Simulation summary

r²SCAN+rVV10 predicts that HCl adsorbed on Cu(100), with half a layer of Cl in fourfold hollows (c(2×2)) (coverage 0.99 × 10¹⁴ cm⁻², molecular state) has a substrate deformation energy E_def,sub of 0.00 eV, a deformation energy of the adsorbate of 0.00 eV, an interaction energy of the deformed adsorbate and surface of -0.17 eV, a non-local dispersion part of the adsorption energy of -0.10 eV, a ΔZPE_ads of 0.02 eV and a highest harmonic wavenumber of the adsorbate of 2878 cm^-1.
GGA-PBEsol predicts that perovskite-type LaYbO3 (orthorhombic Pnma, fully relaxed, pseudocubic setting with a ≤ b ≤ c) (remark: the same calculation in r2SCAN+rVV10 missed its lab check) has a soft phonon frequency for polarization along a of 126 cm^-1, an ω_soft (E ∥ b) of 126 cm^-1, a c-axis soft-mode frequency of 80 cm^-1, a soft-mode fraction of the ionic dielectric tensor component ε_ion,aa of 0.21, a b-axis soft-mode contribution normalized to the b-axis ionic dielectric constant of 0.21 and a proportion of the ionic dielectric response along c arising from the soft phonon of 0.53.
ωB97M-V/SMD//B3LYP-D4 gives Ge-Si bond oxidation in an aqueous medium with Cl2 as the oxidizing agent (SiGe represented by a Ge(SiH3)(OH)2-SiH3 cluster) (oxidation by a one-step mechanism, 1 mol dm⁻³ etchant, 3 explicit water molecules added) (remark: this method missed its lab check) an electronic energy of the reactant complex relative to the isolated reactants of -41.1 kJ mol⁻¹, an electronic energy of the transition state relative to the separated reactants (Ge-Cl forms, Si-Cl forms, Ge-Si breaks and Cl-Cl breaks) of 22.5 kJ/mol and an electronic energy ΔE of the product complex referenced to the free reactants of -436.4 kJ mol⁻¹.
r²SCAN gives an In atom (bonded to 5 O; to 6 O without the defect; 3.72 Å from the defect) at an O vacancy (charge +2; the missing O was bonded to 3 In and 1 Zn; nearest metals Zn at 1.7 Å, In at 2.2 Å, In at 2.3 Å, Ga at 3.1 Å and Ga at 3.3 Å) in amorphous InGaZnO4 (remark: not checked against measurements; a learned potential made the glass; includes a lasting rearrangement of the glass; without the cell's charged background, about 0.2 eV higher per unit of positive charge; with the core hole its sign may differ) an initial-state ΔBE(In 1s) vs. the In mean in the defect-free film of 0.29 eV and a defect-induced initial-state shift in the In 1s binding energy of the same atom of 0.23 eV.
r²SCAN+rVV10 gives the reaction O-[C3H9Si]* + RuCp2 → O-Ru(C5H5)* + [C3H9Si]C5H5 (RuCp2 = bis(cyclopentadienyl)ruthenium) at a full inhibitor layer of (dimethylamino)trimethylsilane (bound by SiMe3(NMe2) + H* → SiC3H9* + C2H7N; 2.8 per nm²) on OH-terminated amorphous SiO2 (4.1 OH nm⁻²) (in-plane cell area 1.45 nm²) (remark: one patch of a glass that a learned potential made; the slab has a lower form) a transition-state Bader charge of the reacting O atom of -1.60 e, a transition-state Bader charge of the reacting Si atom of 2.84 e, a transition-state Bader charge of the reacting Ru atom of 0.78 e and a transition-state Bader charge of the reacting C atom of -0.25 e.
PW6B95-D3(BJ)//ωB97X-D3(BJ) predicts that the reactant complex of the gas-phase reaction Al(CH3CH(CH3)O)(CH3)2 + Si(OH)(NH2)3 → Al(CH3CH(CH3)O)(OSi(NH2)3)(CH3) + CH4 (singlet; second reactant: a molecular model of a silanol on nitride; surface modeled: silicon nitride) (remark: not checked against measurements) has a H_rel (298 K, separated reactants as zero) of -126.2 kJ mol⁻¹.
LAK on r²SCAN geometries predicts that an O atom (bonded to 2 In and 1 Zn; 3.69 Å from the defect) at interstitial H (charge +1; as a hydroxyl; nearest metals Zn at 2.4 Å, Zn at 2.4 Å, In at 2.7 Å, In at 3.4 Å and Ga at 3.5 Å) in amorphous In-Ga-Zn oxide (In:Ga:Zn = 2:2:1) (remark: such values missed their lab check; a learned potential made the glass) has a ¹⁷O quadrupolar coupling constant C_Q of 5.81 MHz.
HSE gives interstitial O in a stack of amorphous HfO2 sandwiched between TiN(001) electrodes (N = 8.6×10¹³ cm⁻², 1.9 Å from the electrode's outermost plane at interface 2) (remark: one site in one model; the defect moves or rebonds away from this site; includes a wider rearrangement of the stack; not checked against measurements) a formation energy with E_F at the electrode Fermi level, relative to O2 molecules of -4.48 eV.